Calculated properties

r²SCAN+SOC predicts that holes in SrCdGe in Pnma (remark: The undoped crystal's own electrons and holes change the coefficient by 10 μV/K or more up to 10²⁰ per cm³ at 300 K, up to 10²⁰ at 600 K and up to 10²¹ at 900 K, and the second set's often at heavier doping and lower temperature too. Those values, of which some even have their sign reversed, hang on the overlap, and on giving electrons and holes the same relaxation time. r2SCAN can close a real gap. HSE06 gives these bands no gap) has a 600 K Seebeck coefficient when doped to 1e+18 carriers per cubic centimeter of -30 μV K⁻¹, a 600 K Seebeck coefficient when doped to 1e+19 carriers per cubic centimeter of -29 μV K⁻¹, a 600 K Seebeck coefficient when doped to 1e+20 carriers per cubic centimeter of -9 μV K⁻¹ and a 600 K Seebeck coefficient when doped to 1e+21 carriers per cubic centimeter of 41 μV K⁻¹.
DFT (r2SCAN) predicts that orthorhombic MnCoSi in Pnma (at 300 K) has a third- to second-order force ratio F3/F2 in percent at classical thermal displacements of 15, a four-phonon share of heat-carrying phonon scattering in per cent of 4 and a wave-like tunneling share of κL in percent of 1.
HSE06+SOC gives mobile electrons in silver cadmium tin sulfide Ag₂CdSnS₄ in Pm, monoclinic a 600 K Seebeck coefficient when doped to 1e+18 carriers per cubic centimeter of -320 μV K⁻¹, a 600 K Seebeck coefficient when doped to 1e+19 carriers per cubic centimeter of -180 μV K⁻¹ and a 600 K Seebeck coefficient when doped to 1e+20 carriers per cubic centimeter of -71 μV K⁻¹.
DFT (r2SCAN) gives byströmite (magnesium antimonate) a Δa/a (%) per 1% ΔV/V of 0.39 and a percent c-axis strain at 1% volumetric strain of 0.23.
r²SCAN and r²SCAN+rVV10 predicts that the barium magnesium aluminum arsenide Ba₂MgAl₂As₄ in C2/m, monoclinic has a highest polar longitudinal optical phonon frequency of 402 cm⁻¹.
HSE06+SOC predicts that positive charge carriers (holes) in hexagonal yttria in P3̄m1, trigonal has a 600 K Seebeck coefficient when doped to 1e+18 carriers per cubic centimeter of 675 μV K⁻¹, a 600 K Seebeck coefficient when doped to 1e+19 carriers per cubic centimeter of 478 μV K⁻¹, a 600 K Seebeck coefficient when doped to 1e+20 carriers per cubic centimeter of 294 μV K⁻¹ and a 600 K Seebeck coefficient when doped to 1e+21 carriers per cubic centimeter of 165 μV K⁻¹.
r²SCAN+U gives pyrochlore Hg₂Ni₂SF₆ (remark: has imaginary modes; without LO-TO splitting) a maximum zone-center phonon frequency (no LO-TO splitting) of 452 cm⁻¹.
r²SCAN+SOC gives LaCuS2 in P21/c an intrinsic Seebeck coefficient along the direction of highest electrical conductivity at 900 K of 312 μV K⁻¹, a Seebeck coefficient S of the undoped material at 900 K along the axis of second-highest conductivity of -475 μV K⁻¹ and an intrinsic Seebeck coefficient along the least conductive principal axis at 900 K of -77 μV K⁻¹.
DFT (r2SCAN) gives Ga4As3N in P-43m a pressure coefficient dω/dp of the highest optical phonon of 8.4 cm-1/GPa, a Grueneisen coefficient of the highest-lying vibrational mode of 1.68, a γ_min for phonon modes with ω ≥ 50 cm-1 of -0.9 and a bulk modulus of elasticity of 88 GPa.
r²SCAN+SOC predicts that electrons in Ga(NH3)F3 in Aem2 has a 300 K Seebeck coefficient when doped to 1e+18 carriers per cubic centimeter of -413 μV K⁻¹, a 300 K Seebeck coefficient when doped to 1e+19 carriers per cubic centimeter of -221 μV K⁻¹ and a 300 K Seebeck coefficient when doped to 1e+20 carriers per cubic centimeter of -73 μV K⁻¹.
hybrid DFT (HSE06) predicts that K₄Al₃Si₃O₁₂Cl sodalite has an electronic dielectric constant of 2.16, a refraction index of 1.47, a birefringence magnitude of 0.000, a sub-bandgap reflectance of 0.036 and an electronic polarizability of 26.6 Å³ per formula unit.
DFT (r2SCAN) gives KAsOF₄ in P2₁/c, monoclinic a root-mean-square displacement of potassium atoms along a at 298 K of 0.168 Å, an RMS atomic displacement (K, b axis, 298 K) of 0.159 Å, a √⟨u_c²⟩ of K at 298 K of 0.140 Å, a root-mean-square displacement of arsenic atoms along a at 298 K of 0.139 Å, an RMS atomic displacement (As, b axis, 298 K) of 0.123 Å and a √⟨u_c²⟩ of As at 298 K of 0.112 Å.